At the DFT-PBEsol level, a neutral calcium antisite on the bismuth site (CaBi) in CaRuBi2O8 (P2/m) (24-atom cell) shows an electronic DOS in a window of about ±0.4 eV centered on the Fermi energy of 0.358 states/eV per atom.
According to r²SCAN+rVV10, La2Sc4Ge3O2 (I4/mmm) has an electronic DOS in a window of about ±0.4 eV centered on the Fermi energy of 0.558 states/eV per atom.